At the PW91 level, the (001) surface of VF2 [P42/mnm] (4.9 Å film) shows a WF of 2.80 eV.

At the SevenNet-l3i5 (machine-learned potential) level, a neutral Ga-on-P antisite in Ga4As3P [P-43m] (32-atom cell, from the pure elements) shows a formation enthalpy of 1.57 eV.